Computed values

Calculations on AcInTeO6 (space group #163) with r2SCAN yield an electron density-of-states effective mass of 0.41 mₑ, an effective density of states at the conduction band edge at 300 K of 6.6e+18 cm^-3, an energy distance from the lowest conduction band to the next of 1.01 eV, a hole effective mass m_h* of 4.4 mₑ, a hole DOS mass m_dh of 13 mₑ and an effective density of states in the valence band at 300 K of 1.1e+21 cm^-3.